HSE06 gives rhombohedral RbFeF<sub>6</sub> [#166] (using the RbRuF<sub>6</sub> cell parameters) a calculated energy band gap of 3.66 eV.